- monolayer MoS2 capped with amorphous HfO2, added F atom (bonded to 2 Hf at 2.07 to 2.18 Å with an angle of 100°; 1.0 Å into the amorphous HfO2 from the interface) at an O vacancy with added F (charge +1; 1.0 Å into the amorphous HfO2 from the interface) in a stack: PBEsol ΔSCF on HSE06+D3(BJ) geometries (remark: atoms' shifts narrowly missed their lab check; one small model of the interface) F 1s binding energy referenced to the valence band maximum of monolayer MoS2, single-line calibrated 684.22 eV
- CH2C(C)NCCHN* dissociation to CHC(C)NCCHN* + H* on the CoSi2(110) surface exposing both Co and Si: rev-vdW-DF2 dTS(C-H), breaking bond 1.79 Å, ν‡ (magnitude of the imaginary frequency, fixed slab) 674 cm⁻¹, Bader charge on the adsorbate in the transition state (net) -4.06 e, change in forward activation energy on including zero-point energy -0.12 eV
- gas-phase dissociative electron attachment e⁻ + VH(NHMe)3 → V(NHMe)3 + H⁻: PBE0-D3(BJ)//ωB97X-D3(BJ) (remark: not checked against measurements) thermodynamic energy threshold E_thr at 0 K 1.74 eV
- MgAl2O4 spinel [Fd-3m], Ba on Al's site: HSE Ba–O nearest-neighbour bond length for charge +2 2.28 Å, Ba off-site displacement, q = +2 0.00 Å, Ba–O nearest-neighbour bond length for charge +1 2.28 Å, Ba off-site displacement, q = +1 0.02 Å, Ba–O nearest-neighbour bond length for charge 0 2.26 Å, Ba off-site displacement, q = 0 0.08 Å
- Ta2N [P-31m, trigonal], interstitial C (C_i) diffusion, ground state C_N with the N atom pushed out, fast direction lying in (001), p(CH4) = p(H2) = 1 bar, infinite dilution, compound formation suppressed: RPBE + harmonic transition-state theory on rescaled r2SCAN geometries and vibrations (remark: not checked against measurements; the lowest interstitial has a host atom off its site, which may take a high barrier to reach; in the undisturbed crystal it would dissolve less, bind to vacancies more strongly and perhaps move faster; reaching this path from the most stable site may cost more; beyond the dilute limit, so only a formal value) log10 permeability in atoms/(m·s) at 400 °C -2.5, log10 permeability in atoms/(m·s) at 800 °C 8.7
- Si–O bond scission in Si(CH3)(OH)2-OSiH3, a molecular model of low-k organosilicate glass, via acidic hydrolysis with H3O⁺ in water, etchant at 1 mol/L, no additional explicit waters, associative path: ωB97M-V/SMD//B3LYP-D4 (remark: this method missed its lab check; the change with temperature is unreliable; with so few waters the barrier may be far off) activation free energy at 80 °C (largest rise from the reactants or any earlier minimum) 69.4 kJ mol⁻¹, log10 of the Eyring rate constant per bond (s⁻¹) at 80 °C and 1 M etchant 2.6, activation free energy at 160 °C (largest rise from the reactants or any earlier minimum) 76.6 kJ mol⁻¹, log10 of the Eyring rate constant per bond (s⁻¹) at 160 °C and 1 M etchant 3.7
- reaction Cu(P(CH3)3)(acac)* + H* → Cu(P(CH3)3)* + Hacac* on Al-terminated θ-CuAl2(001) precovered with 16.4 H per nm², 1.83 nm² cell, Hacac: acetylacetone (enol), acac: acetylacetonate: rev-vdW-DF2 (remark: this method missed its lab check on clean surfaces' barriers; the surface itself rearranges; a bond is so stretched that an adsorbate may be little more than its pieces; the layer rearranges into a higher form than its reference, and a lower one may exist; an adsorbed state may be short-lived; it may split as it lands; the barrier may be far too high, as the path may not begin at the reactant's lowest pose; may include a further rebuilding of the surface; only an estimate, as no saddle converged) ΔE‡ from the separately adsorbed reactants 2.00 eV
- InAlP2 [P-4m2], interstitial Na: r2SCAN with HSE06 band edges (remark: a lower state may be missing) highest stable charge state 1 e, q_min (lowest stable charge state) 0.00 e
- β-Ga2O3 [C2/m], Ca on Ga's site next to F on O's site, in its lowest form at each charge: HSEsol (remark: not checked against measurements) transition level ε(+/0) measured from the VBM 0.40 eV, dε(+1/0)/dP, referenced to the VBM 11 meV/GPa, shift per unit pressure of the (+1/0) trap depth measured from the conduction band edge, EC − ET 34 meV/GPa
- Al vacancy near the interface of Si3N4 on polar Al0.25Ga0.75N surfaces, 3.9 Å deep in Al0.25Ga0.75N from interface 2, the N-polar (000-1) face of Al0.25Ga0.75N in contact with Si3N4, 4-fold N coordinated: r²SCAN (remark: one site in one model; one charge is only metastable; the defect moves or rebonds away from this site; the same calculation in HSE06 missed its lab check) (+2/+1) charge transition level above the VBM of Al0.25Ga0.75N -0.14 eV
- p(2×2) asymmetric-dimer reconstruction of clean Ge(100), N atom (bonded to 2 H and N, and to Ge of the surface) of intact adsorbed N2H4, coverage 0.78 × 10¹⁴ cm⁻²: r2SCAN+rVV10 r(N-H) 1.02 Å, length of the N–N bond 1.45 Å, d(N–Ge_surf) 2.09 Å, perpendicular height above the outermost heavy atom of the adsorbate-free substrate 1.3 Å
- amorphous phase of In-Ga-Zn-O with 1:1:2 cation stoichiometry, Zn atom (bonded to 4 O; 2.55 Å from the defect) at an O vacancy (charge +2; the missing O was bonded to 1 Ga and 2 Zn; nearest metals Zn at 2.4 Å, Zn at 2.5 Å, Ga at 3.0 Å, Zn at 3.1 Å and Ga at 3.3 Å): r²SCAN (remark: not checked against measurements; a learned potential made the glass; without the cell's charged background, about 0.2 eV higher per unit of positive charge; with the core hole its sign may differ) initial-state ΔBE(Zn 1s) vs. the Zn mean in the defect-free film 0.70 eV, initial-state Zn 1s core-level binding energy shift relative to the same atom in the defect-free structure 0.66 eV
- hydroxylated monoclinic ZrO2(-111), with 4.5 bridging OH per nm², C atom (bonded to 3 H and C; one of 2 alike) of intact adsorbed Ru(EtCp)2, coverage 0.75 per nm²: r2SCAN on r2SCAN+rVV10 geometries ground-state q_Bader(C) 0.04 e, Bader charge on C in the core-hole state, including the charge of the hole -1.09 e, increase in the adsorbate's Bader electron population with the core hole (an overestimate of the charge transfer) 0.06
- zinc-blende SiGe [F-43m, cubic], complex formed by B at the Si position and a Si vacancy, alloy with ordered site occupancy, spin-only moment 1 μ_B at charge state 0, 2 μ_B at charge state -1: HISS (remark: the spin is unsure; from an extrapolated curve; such barriers missed their lab check, and real ones can be far lower) classical h⁺ capture barrier (CCD curve crossing, q_initial = -1) 0.37 eV
- the reaction CH2NH* → CH2N* + H* on Al/Ru-terminated RuAl(110): harmonic transition-state theory on optB88-vdW//rev-vdW-DF2 (remark: the same calculation in rev-vdW-DF2 missed its lab check on barriers) log10 of the forward rate constant in s⁻¹ at 200 °C 7.8, log10 of the forward rate constant in s⁻¹ at 300 °C 8.8, log10 of the forward rate constant in s⁻¹ at 400 °C 9.5, log10 of the site-normalized backward rate constant in s⁻¹ at unit coverages, 300 °C 2.5, log10 γ at 300 °C, γ = reaction probability per gas-surface collision 0.0
- SnO2:I (P42/mnm, 2.08% of the O sublattice, [I] = 1.1×10²¹ cm⁻³), periodic array of neutral dopants, undoped r2SCAN lattice, site symmetry m, no SOC: HSE06 on r2SCAN geometries (remark: not checked against measurements) calculated forbidden energy gap of the dopant-free host 2.828 eV
- HfZrO4 [Pc, monoclinic], Ge at the Hf position, N↑ − N↓ equivalent to 0 μB at q = 0 and 1 μB at q = -1: DD-r2SCAN (remark: one charge is never the lowest (negative U); one vibration describes it poorly; the host also self-traps holes; from an extrapolated curve; such barriers missed their lab check, and real ones can be far lower) nonradiative hole capture barrier in the Marcus approximation, charge state -1 before capture 0.83 eV
- Al diffusion along the Σ7 (321)[-111] symmetric tilt grain boundary in fcc Cu: RPBE (remark: the same calculation in r2SCAN missed its lab check) total activation energy for diffusion along [-111] 0.94 eV, total activation energy for diffusion along [1-45] 0.94 eV, minimum activation energy over directions, referenced to bulk diffusion -0.70 eV, activation enthalpy of s·δ·Dgb relative to volume diffusion, lowest-energy direction -0.77 eV
- baddeleyite-type HfO2, complex formed by C at the O position and Lu at the Hf position, charge +2, spin 1/2, on the O site with 3 Hf at a mean 2.08 Å, about C1 symmetry, nucleus: Hf with 7 O at 2.08 to 2.20 Å, 2.91 Å from the atom with the most spin: HSE net spin within the atom's Voronoi cell 0.010 electrons, s-orbital spin population in the atom's PAW sphere 0.001 electrons, atomic p spin population ρp (PAW sphere) 0.001 electrons, atomic d spin population ρd (PAW sphere) 0.008 electrons
- aqueous cleavage of the Si-Si bond of Si(OH)-Si at a corner of a ten-atom cage cut from silicon and capped with H, as on a (111) face (a cluster model of silicon) by HF with H3O⁺, with 3 extra water molecules treated explicitly, 1 mol L⁻¹ preassembled etchant, via an associative pathway: ωB97M-V/SMD//B3LYP-D4 (remark: this method missed its lab check) E_elec(RC) rel. to isolated reactants -43.6 kJ mol⁻¹, electronic energy of TS1 (Si–F bond formation and H transfer) relative to the separated reactants 12.6 kJ mol⁻¹, electronic energy of the intermediate (IM, adduct) relative to the separated-reactant asymptote -0.7 kJ mol⁻¹, electronic energy of the second transition state relative to the separated reactants, Si-Si breaks and 3 H transfers 58.4 kJ mol⁻¹, Eel(product complex) − Eel(separated reactants) -128.7 kJ mol⁻¹
- zinc-blende SiC, Zn at the Si position, N↑ − N↓ equivalent to 3 μB at q = +1 and 2 μB at q = 0: HSE (remark: such values missed their lab check) E_rel (q = +1, from the q = 0 geometry) 0.29 eV, Huang–Rhys factor S for relaxation in charge state +1 from the geometry of charge state 0 5.6, effective phonon energy ħΩ in charge state +1, along the +1/0 configuration coordinate 43 meV, E_rel (q = 0, from the q = +1 geometry) 0.32 eV, Huang–Rhys factor S for relaxation in charge state 0 from the geometry of charge state +1 5.8, effective phonon energy ħΩ in charge state 0, along the +1/0 configuration coordinate 47 meV
- beta-Si3N4 [P6_3/m, hexagonal], Rh at the Si position, charge state +1: HSE06 (partly with r2SCAN force constants) + T-matrix (remark: not checked against measurements; the defect's scattering is probably a little low; a charged defect's resonance can depend on the cell's size; this method makes the pure crystal's conductivity far too high) lowest resonant phonon-scattering frequency, sharp or broad, from the scattering phase shifts 3.3 THz
- amorphous In-Zn oxide (In:Zn = 1:1), H atom (neighbours Zn at 1.68 Å (which has 3 O), In at 2.04 Å (5 O); nearest O at 2.72 and 2.87 Å) at an O vacancy holding one H (charge 0; as H on metal; the missing O was bonded to 2 In and 1 Zn; nearest metals Zn at 1.9 Å, In at 2.1 Å, In at 2.9 Å, In at 3.2 Å and In at 3.4 Å): LAK on r2SCAN geometries (remark: not checked against measurements; a learned potential made the glass; it may ionize in a larger cell; this form is never the stable one in HSE06) Fermi contact term of the ¹H hyperfine interaction 53 MHz, ¹H hyperfine coupling tensor principal component (smallest in magnitude) 49.9 MHz, principal hyperfine parameter Aii of ¹H (second largest in magnitude) 50.1 MHz, A_max(¹H) (hyperfine principal value of largest magnitude) 59.1 MHz
- the reaction CH3CH2I* → C2H5* + I* on Rh(111) precovered with 2.5 Me-amd per nm², 1.57 nm² cell, Me-amd: N,N'-dimethylacetamidinate: optB88-vdW//rev-vdW-DF2 (remark: not checked against measurements) ΔEr (each adsorbed species calculated separately) -1.51 eV